| Formula | Space group | System | Functional | Remark | Result |
|---|---|---|---|---|---|
| dangling bond of N3≡Ga• type near the Si$_3$N$_4$ interface with both polar faces of GaN | - | 0.6 Å into the GaN from interface 1, the Ga face, (0001), of GaN against Si3N4, total charge 0, reaction: Ga-H + H′2 → Ga-H′ + HH′ | r2SCAN + harmonic transition-state theory | one path at one site in one model; the H2 is bound to the site; only H's modes are counted, with one too many at the saddle; no tunnelling; not checked against measurements | ratio of forward rate constants for H and D, k$_f$(H)/k$_f$(D), at 125 °C 0.9; ratio of forward rate constants for H and D, k$_f$(H)/k$_f$(D), at 400 °C 1.0 |
| gas-phase reaction Ga(NMe2)3 → GaH(NMe2)2 + MeN=CH2 | - | - | PBE0-D3(BJ) | not checked against measurements | enthalpy of activation, ΔH‡, at T = 298 K for one step 184.3 kJ/mol; ΔS‡ (298 K, 1 bar), one step 4 J/(mol K) |
| alpha-quartz GeO$_2$ | - | B$_{Ge}$ center, in its lowest form at each charge | DD-r2SCAN | not checked against measurements | relaxation volume in charge state 0 -9.2 Å3 |
| the reaction cyclo[CH2CH2CH2CHCH]* → cyclo[CH2CH2CHCHCH]* + H* on Si-terminated IrSi(011) (axes b < a < c) | - | - | optB88-vdW//rev-vdW-DF2 | the same calculation in rev-vdW-DF2 missed its lab check | activation energy (E$_a$) relative to the adsorbed reactant state 0.76 eV; E$_{TS}$ relative to the gas-phase reactant -0.49 eV |
| glassy InGaZnO$_4$ | - | O atom (bonded to 2 Ga and 1 Zn; 3.63 Å from the defect) at interstitial H (charge -1; as a hydroxyl; nearest metals Zn at 2.4 Å, Zn at 2.5 Å, Zn at 2.6 Å, In at 2.6 Å and Ga at 2.8 Å) | r2SCAN | not checked against measurements; a learned potential made the glass; it may ionize in a larger cell; metals trap two of the electrons, and in HSE06 such forms are almost never as stable as charge +1; without the cell's charged background, about 0.2 eV higher per unit of positive charge; with the core hole its sign may differ | initial-state O 1s core-level binding energy shift relative to the O average in the defect-free film 0.00 eV; initial-state chemical shift of the O 1s XPS binding energy from the same atom's defect-free value 0.09 eV |
| cubic PdAl(201) | P2$_1$3, no. 198 | outer planes as cut: Al/Pd/Pd/Pd at depths of 0.0/0.2/0.4/0.8 Å | r2SCAN+rVV10//rev-vdW-DF2 | not checked against measurements | electron work function 4.49 eV |
| SiH$_3$(NiPr$_2$) on the 2×1 Si(100) surface, each dimer half OH- and half H-terminated, with the OH ends all on one side of the row | - | coverage 0.85 per nm², intact | r2SCAN+rVV10 | - | surface deformation energy 0.14 eV; deformation energy of the adsorbate 0.07 eV; interaction energy of the deformed adsorbate and surface -0.91 eV; nonlocal dispersion component of E$_{ads}$ -0.41 eV |
| W solute atom at the Σ3 (112) symmetric tilt grain boundary about [1-10] in fcc Ir | - | one solute atom per 0.72 nm² | r2SCAN | this method missed its lab check | lowest segregation energy, referenced to a substitutional site in bulk Ir (negative values favour segregation) 0.10 eV |
| 4H-SiC | P6$_3$mc, no. 186 | V$_{Si}$-V$_{C}$ pair, 4H polytype, charge -1, spin 1/2, on the quasi-cubic site of C and the quasi-cubic site of Si, about Cs symmetry, nucleus: Si with 4 C at 1.81 to 1.91 Å, 3.67 Å from the atom with the most spin, mean of 2 alike | r2SCAN on HSE06 geometries | the isotropic part lacks core polarization | ²⁹Si isotropic hyperfine coupling constant 6.02 MHz; anisotropic HF interaction constant b for ²⁹Si (defined by A∥ = a + 2b) -0.21 MHz |
| cubic RhAl | Pm-3m, no. 221 | 0.2 at.% excess Al | RPBE + transition-state theory with r2SCAN vibrations | the same calculation in r2SCAN missed its lab check on diffusion in compounds; a lower path may exist | activation energy for net-transport (not tracer) diffusion of Rh at 300 °C 3.16 eV; log₁₀(D / cm² s⁻¹) for net Rh transport at 100 °C (non-tracer) -44.9; log₁₀(D / cm² s⁻¹) for net Rh transport at 300 °C (non-tracer) -30.0; log₁₀(D / cm² s⁻¹) for net Rh transport at 400 °C (non-tracer) -25.9 |
| gas-phase ion-pair formation e⁻ + SiCpCl3 → SiCpCl2⁺ + Cl⁻ + e⁻ | - | - | ωB97M-V//ωB97X-D3(BJ) | not checked against measurements | thermodynamic threshold energy at 0 K 7.62 eV |
| second intermediate in the aqueous cleavage of the Si-N bond of SiF2-NH in the ring SiF2NH(SiH2NH)2 (a cluster model of silicon nitride) by HF | - | 3 further explicit waters, etchant at 1 mol/L, associative path; at this point: adduct | B3LYP-D4/C-PCM | - | Si(central)–N(leaving) bond length 1.954 Å |
| gaseous TaCl4(OMe) | - | name: tetrachloro(methoxo)tantalum | binary-encounter-Bethe (BEB) theory on Hartree-Fock orbitals with an ωB97M-V threshold | not checked against measurements; Hartree-Fock's electronic state may differ from DFT's | Maxwell-averaged electron ionisation rate coefficient ⟨σv⟩ at T$_e$ = 2 eV 2.4e-16 m³/s; Maxwell-averaged electron ionisation rate coefficient ⟨σv⟩ at T$_e$ = 3 eV 2.6e-15 m³/s; Maxwell-averaged electron ionisation rate coefficient ⟨σv⟩ at T$_e$ = 5 eV 2.1e-14 m³/s; Maxwell-averaged electron ionisation rate coefficient ⟨σv⟩ at T$_e$ = 10 eV 1.2e-13 m³/s |
| a-HfO$_2$ (6.7 OH/nm²) | - | reaction O-H* + Hf(MeCp)2Me2 → O-Hf(MeCp)Me2* + MeCpH (Hf(MeCp)2Me2 = dimethylbis(methylcyclopentadienyl)hafnium) at a full inhibitor layer of bis(dimethylamino)dimethylsilane (bound by SiMe2(NMe2)2 + H* → SiC4H12N* + C2H7N; 1.7 per nm²), less one molecule per cell,, 1.19 nm² cell, gas at 10 Pa | transition-state theory on optB88-vdW//r2SCAN+rVV10 | not checked against measurements; a surface atom is drawn up, over an unknown barrier; an unconfirmed saddle; one patch of a glass that a learned potential made; with estimated vibrations | log10 of the site-normalised net rate (s⁻¹) at 150 °C, parallel reactions not considered -13.7; log10 of the site-normalised net rate (s⁻¹) at 250 °C, parallel reactions not considered -9.3; log10 of the site-normalised net rate (s⁻¹) at 350 °C, parallel reactions not considered -8.1 |
| polar orthorhombic (Pca21) ZrO2 with Ce on 6.25% of the cation sites | - | (111) film at 0% biaxial strain, one quasi-random Zr30Ce2O64 cell, uniform polarization reversal through the tetragonal structure | PBEsol | the same calculation in r2SCAN+rVV10 missed its lab check; real films switch at far lower fields | intrinsic E$_c$ from the steepest slope of the path (forward) 8.4 MV/cm; ideal coercive field from the steepest point of the switching energy profile, backward 8.4 MV/cm |
| amorphous organosilicate dielectric (SiCOH) with a CH$_2$ bridge fraction of 0.25 (model composition Si$_{32}$C$_{16}$O$_{48}$H$_{32}$) | - | one HCl molecule, at one cell's lowest site, centred 2.78 Å from the nearest atom of the undisturbed glass, closest contact H to O 1.92 Å | r2SCAN on r2SCAN+rVV10 geometries | not checked against measurements; the glass is a bond-switching model | solution energy E$_{sol}$ (gas-phase reference, negative = bound) -0.27 eV |